Simulation summary

wurtzite AlAs (P6₃mc) by HSE06 hybrid DFT => calculated electronic band gap 2.41 eV; vs expt.: AlAs (F-43m): band gap = 2.16 eV (298 K)
LiHfPdIn (F4̄3m) by WC => calculated electronic band gap 0.60 eV